Computed values

Within HSE06 hybrid DFT, Si on O's site in HfZrO4 (P-1) (an ordered alloy, on the 2i site with 1 Hf + 2 Zr + 1 O neighbours at a mean 2.20 Å) (remark: this charge state isn't settled) is found to have a distance from the Si atom to its nearest neighbour, Hf (charge -4) of 2.44 Å and a displacement of the Si atom from the lattice site (charge -4) of 1.34 Å. The reaction O-H* + Si2Cl6 → O-Si(SiCl3)Cl2* + HCl (first ligand exchange; SiCl3 = trichlorosilyl) on α-quartz SiO₂(0001) terminated by geminal silanols at 9.7 per nm² (1.44 nm² cell) was studied in r2SCAN+rVV10 (remark: this method missed its lab check on barriers; a higher saddle may lie on the way; the saddle covers only part of the step), where its activation barrier (from the adsorbed state) equals 0.93 eV, its transition-state energy (relative to the separated reactants) equals 0.39 eV, its reverse barrier (from the adsorbed products) equals 0.95 eV and its overall barrier (largest rise from any state to a later one, desorption included) equals 0.93 eV.